Computed values

* Bi₂S₃, 2D sheet: DFT-PBEsol frequency of the lowest Γ-point optical mode (negative values denote imaginary frequencies) 42.36 cm^-1
* AlN₂Y [C2/m]: DFT-r2SCAN volume 12 Å³ per atom